Calculated properties

At the r²SCAN level, O3SnTa (space group C2, No. 5) shows a net spin moment of 0.00 μB/atom.

According to r²SCAN, N6Pb2S2Sc9 (space group P-3m1, No. 164) has a formation energy per atom of -1.83 eV atom⁻¹.

At the r²SCAN level, Nb2S3 (space group P-6m2, No. 187) shows a net spin moment of 0.00 μB/atom.

According to r²SCAN, LiNaS3 (space group P-1, No. 2) has a calculated minimum direct energy gap of 1.72 eV.

According to GGA-PBEsol, La4MgNi (space group F-43m, No. 216) has a shear modulus of 17 GPa and a Young's modulus of 44 GPa.

At the r2SCAN+rVV10 level, CdCsLiTe2 (space group Cccm, No. 66) shows a density of 5.02 g/cc and a crystal binding energy relative to isolated atoms of 2.80 eV atom⁻¹.

According to r²SCAN, Er3Si4Zn4 (space group P-3m1, No. 164) (remark: 4f moments left out) has a net spin moment of 0.00 μB/atom.

According to r²SCAN, TiRe3N6 (space group P63/mcm) has a volume of 10.7 Å^3/atom.

At the an optimally tuned hybrid with spin-orbit coupling level, Au2O3Si (space group C2/c, No. 15) shows a calculated VBM–CBM gap of 3.43 eV.

At the r2SCAN+rVV10 level, Cs2S3Y2 (space group R-3m, No. 166) shows a formation energy per atom of -1.85 eV atom⁻¹.

According to HSE06, MoO48Sn15TaZr7 (space group P1, No. 1) has a calculated VBM–CBM gap of 2.40 eV.

According to r2SCAN+rVV10, Sc11Te16 (space group P2/m, No. 10) has a net spin moment of 0.00 μB/atom.

According to r²SCAN, Hf2N5Ta2 (space group C2/m, No. 12) has a shear modulus of 162 GPa and a Young's modulus of 405 GPa.

At the r2SCAN+rVV10 level, Ba2C12K3La3Pt4Zn4 (space group P3m1, No. 156) shows a density of 5.77 g/cc, a formation energy ΔEcp relative to the most competing phases of 40 meV atom⁻¹, a crystal binding energy relative to isolated atoms of 5.54 eV atom⁻¹ and a N(EF) of 0.39 per eV per atom.

According to r²SCAN, CoO12Ta3Ti2 (space group Cmmm, No. 65) has a net spin moment of 0.11 μB/atom.

According to r²SCAN, K2La(NO3)5·2H2O (space group Fdd2, No. 43) has a density of 2.52 g/cc, a formation energy ΔEcp relative to the most competing phases of 0 meV atom⁻¹ and a crystal binding energy relative to isolated atoms of 4.08 eV atom⁻¹.

According to r²SCAN, the (10-17) N11Nb4Ta8 surface (space group R-3m, No. 166) has a surface energy γ of 2.94 J m⁻².

According to r²SCAN, the (02-21) Co2MnSi2 surface (space group P-3m1, No. 164) has an electron work function of 4.39 eV.

According to r²SCAN, AsGeRe3W25 (space group P4mm, No. 99) has a net spin moment of 0.00 μB/atom.

At the r²SCAN level, the (100) In2Mo3Nb3O12 surface (space group Pmm2, No. 25) shows an electron work function of 4.94 eV.

At the a fit to the RPA's screening (on r2SCAN's bands) level, BaCaNI (space group R3m) shows a range-separation parameter μ of 1.24 Å⁻¹.

At the r²SCAN level, MgZnBe2Se4 (space group Pc) shows a net spin moment of 0.00 μB/atom.

According to r2SCAN with spin-orbit coupling, As2Be2Ca (space group P-3m1, No. 164) has a VBM spin splitting (r2SCAN) of 0.000 meV, a coefficient of the k-linear term in the valence-band-edge spin splitting calculated with r2SCAN of 0.00 eV Å, a proportion of Rashba-type spin texture at the VB edge calculated with r²SCAN of 0.00 %, a conduction-band-edge spin splitting calculated with r²SCAN of 0.000 meV and a linear-in-k spin-splitting parameter of the conduction band edge from r²SCAN of 0.00 eV Å.

According to the Bethe-Salpeter equation (on r2SCAN's bands), Na2Sr3(O2)4 (space group C2/c) has a S1 exciton binding energy (BSE) of 2.203 eV, an E(first non-dark singlet) − E(S1) of 13 meV and an energy of the lowest singlet exciton relative to the lowest triplet of 1035.5 meV.

At the RPBE level, the (010) surface of YPd4AgHg (space group Cmmm) (slab: large) shows a CO adsorption energy using the revised PBE functional of Hammer, Hansen and Nørskov of -0.81 eV.

According to a learned potential, on slabs that it relaxed and DFT didn't, NNa2Ni2 (space group P4/mmm, No. 123) (face: (0 0 1)) has an area-weighted surface energy of the Wulff shape (MLIP-relaxed slabs, no DFT relaxation) of 0.12 J m⁻², a surface area share of the dominant form in the equilibrium morphology (slabs relaxed by ML potential, not DFT) of 97 %, a flatness of the Wulff construction from slabs optimized with a machine-learned interatomic potential and not with DFT of 1.12, a Wulff shape elongation (MLIP-relaxed slabs, no DFT relaxation) of 1, a Wulff shape sphericity (MLIP-relaxed slabs, no DFT relaxation) of 0.86 and a Wulff area fraction of {001} from slabs relaxed with a machine-learned potential and not with DFT of 0.00 %.

At the r2SCAN+rVV10 level, AgHf3Te6 (space group P-31m, No. 162) shows a volume of 29.0 Å^3/atom.

At the HSE06 level, AgO6Sr4 (space group P-1, No. 2) shows a calculated VBM–CBM gap of 1.39 eV.

According to r2SCAN+D4, H2O4SiZn (space group C2, No. 5) has a volume of 10.1 Å^3/atom.

At the r²SCAN level, the (010) wurtz-stannite CdCu2Se4Si surface shows an E_vac − E_VBM of 5.08 eV.

According to r²SCAN, C3TaTi5 (space group C2/m, No. 12) has a volume of 13.3 Å^3/atom.

At the HSE06 level, O8Sc2V5 (space group Immm, No. 71) shows a calculated VBM–CBM gap of 2.64 eV.